Calculations on Hf4Ta4MnFe7 (No. 215) with DFT-PBEsol yield a bulk modulus of 214 GPa.
Calculations on Zr3NiLiCuAl3 (No. 190) (pressure: 12 GPa) with DFT-r2SCAN yield an average volume per atom of 15.2 Å^3/atom.
Calculations on NiCu4Ag4 (No. 139) with PBEsol+DMFT yield a calculated energy gap of 0.00 eV.
Calculations on VPtS4 (No. 164) with SCAN yield a maximum spin magnetic moment on a single atom of 1.303 μ_B.